[PBEsol] CoRhV6 (Pm-3, No. 200), neutral Co-site vacancy, 32-atom cell, from the pure elements: E_form = 3.92 eV
[PBEsol] Cd5MgS6 (R3, No. 146), neutral S-site vacancy (site 3 of 4), 24-atom cell, from the pure elements: E_form = 2.77 eV
[BEEF-vdW] Ca4MgSe5 (R-3m), neutral Mg-on-Ca antisite (site 2 of 2), 30-atom cell, from the pure elements (remark: doubtful: it includes the strain energy of another functional's geometry): E_form = 1.70 eV
[r²SCAN] La2SbSe (P4/mmm, No. 123), neutral La-site vacancy (next to 2 Sb and 4 Se), 32-atom cell, from the pure elements: E_form = 2.69 eV
[PET-MAD-S 1.6 (machine-learned potential)] Sr2CaPt6PdB2 (P-1), neutral Pt vacancy, 36-atom cell, from the pure elements: E_form = 2.29 eV
[MS0] ZnPd2Mg (I4/mmm, No. 139), neutral Pd-site vacancy, 32-atom cell, from the pure elements (remark: doubtful: it includes the strain energy of another functional's geometry): E_form = 1.79 eV
[r²SCAN+rVV10] TiSnPt2S8 (P2/m), neutral S-on-Pt antisite (site 2 of 2), 24-atom cell, from the pure elements: E_form = 2.74 eV
[MS1] InZr2S4 (P2/m, No. 10), neutral S-site vacancy (site 1 of 2), 28-atom cell, from the pure elements (remark: doubtful: it includes the strain energy of another functional's geometry): E_form = 3.58 eV